- Am₃O₄Br (Cmcm): DFT-HSE06 calculated electronic band gap 2.58 eV
- C₂₆H₃₉Cl₂DyN₂O₄ (C2): r2SCAN+rVV10 shifted to the HSE06 gap long-wavelength refractive index 1.68, ε_inf 2.83, real refractive index (589 nm) 1.71, long-wavelength birefringence 0.135, birefringence Δn at 589 nm 0.158, Abbe coefficient 30
- Os₂NaRbO₈ (C2/m): DFT-r2SCAN EFG tensor eigenvalue Vzz for Rb -6.32 ×10²¹ V/m², EFG asymmetry parameter η at the Rb site 0.04, Rb quadrupolar coupling constant CQ (absolute value) 20.4 MHz, highest zero-field quadrupole resonance frequency of the Rb nuclei 10.2 MHz, EFG tensor eigenvalue Vzz for Na -0.24 ×10²¹ V/m², EFG asymmetry parameter η at the Na site 0.57
- K2UOS3 (Immm): r2SCAN+rVV10 calculated electronic band gap 0.91 eV
- NpFeSrO₅ (C2/c): r2SCAN+U onset of opposite-spin states below the top of the valence band 0.95 eV, width of the fully spin-polarized energy window above the CBM 0.44 eV
- C₁₄H₁₄OSe (P1̄): r2SCAN+rVV10 shifted to the HSE06 gap principal refractive index at 589 nm (27° from a) 1.76, refractive index at 12° from [001] at a wavelength of 589 nm 1.84, refractive index at 589 nm for light polarized at 26° to b 2.02
- IrRuSrB₂ (I4̄m2): DFT-r2SCAN imaginary part of the interband dielectric function at 0.5 eV 0.04, imaginary part of the interband dielectric function at 0.75 eV 1.8, imaginary part of the interband dielectric function at 1 eV 7.2, imaginary part of the interband dielectric function at 1.25 eV 4.0, imaginary part of the interband dielectric function at 1.5 eV 5.4, imaginary part of the interband dielectric function at 2 eV 8.2
- NiTi₃Sb₂P₆O₂₄ (R3): DFT-HSE06 calculated electronic band gap 1.87 eV
- RbK3Mg2Sn2 (Pm): r2SCAN + spin-orbit coupling r2SCAN gap with SOC 0.39 eV
- MoNb₂Sb (Ama2): DFT-r2SCAN optical dielectric constant (real part, 633 nm) 5.9, imaginary part of the dielectric function at 633 nm 36
- Au₄AgCu (C2/m): DFT-r2SCAN Cu 3d orbital occupancy per atom 9.8, mean energy of the filled copper 3d states measured from the Fermi level -2.30 eV, Ag 4d orbital occupancy per atom 9.9, mean energy of the filled silver 4d states measured from the Fermi level -4.71 eV, Au 5d orbital occupancy per atom 9.8, mean energy of the filled gold 5d states measured from the Fermi level -4.44 eV
- SnAlAgSe₄ (Imma): DFT-HSE06 calculated min. direct gap 0.75 eV, calculated band gap with SOC 0.61 eV, calculated smallest same-k valence-to-conduction gap with SOC 0.63 eV [observed: SnAlAgSe4 (tetragonal): band gap 1.85 eV]